{"formula": "aqueous [Hf(C4H3O6)(OH)3(H2O)]²⁻", "case": "octahedral, singlet, ligand bound by 1 alcohol O and 1 carboxyl O, protonated at alcohol O; ligand, in any protonation state: L-tartrate", "xc": "ωB97M-V/SMD//B3LYP-D4 with 12 explicit outer waters", "summed IAO partial charge of the outer waters [e]": -0.58}
{"formula": "the reaction CH2C(O)CH2O* → CH2C(O)CHO* + H* on Cu(111)", "xc": "harmonic transition-state theory on optB88-vdW//rev-vdW-DF2", "remark": "the same calculation in rev-vdW-DF2 missed its lab check on barriers", "log10(k_f/s⁻¹) at 200 °C": 3.6, "log10(k_f/s⁻¹) at 300 °C": 5.3, "log10(k_f/s⁻¹) at 400 °C": 6.5, "log10(k_rev/s⁻¹) at 300 °C, per site at unit coverages": 6.7}
{"formula": "SiH3 adsorbed on W(110)", "case": "1.14 nm² cell", "xc": "rev-vdW-DF2", "integral formation energy per adsorbate at 0.9 nm⁻², SiH4(g)/H2(g) references [eV]": -2.32, "integral formation energy per adsorbate at 3.5 nm⁻², SiH4(g)/H2(g) references [eV]": -2.50, "integral formation energy per adsorbate at 4.4 nm⁻², SiH4(g)/H2(g) references [eV]": -2.42}
{"formula": "breakup of surface-bound C2H5 into surface-bound C2H4 and H fragments on (021)-oriented, Si-terminated C49 TiSi2 (crystal axes chosen so that a < c < b)", "xc": "r2SCAN+rVV10//rev-vdW-DF2", "remark": "not checked against measurements", "reaction energy E_rxn, non-interacting separate adsorbates [eV]": 0.28}
{"formula": "gaseous SnH(SiH3)", "case": "name: hydrido(silyl)tin", "xc": "ωB97X-D3(BJ)", "Hirshfeld atomic charge of Sn [e]": 0.23, "Hirshfeld charge on the terminal H atom bonded to the central Sn [e]": -0.12, "silyl Hirshfeld charge [e]": -0.11}
{"formula": "the gas-phase dissociative electron attachment e⁻ + disilazane → SiH3NH + SiH3⁻", "xc": "PBE0-D3(BJ)//ωB97X-D3(BJ)", "remark": "not checked against measurements", "thermochemical threshold E_th(0 K) [eV]": 3.12}
{"formula": "gas-phase reaction ZnCl(NEtMe) → ZnCl + NEtMe", "xc": "PBE0-D3(BJ)", "remark": "not checked against measurements", "bond dissociation energy at 298 K (as an enthalpy) [kJ mol⁻¹]": 266.8, "reaction entropy change at 298 K, 1 bar [J/(mol K)]": 166}
{"formula": "gaseous Cd(OH)", "case": "name: hydroxocadmium", "xc": "ωB97M-V without VV10//ωB97X-D3(BJ)", "remark": "not checked against measurements", "mean static electronic polarisability [Å3]": 7.49}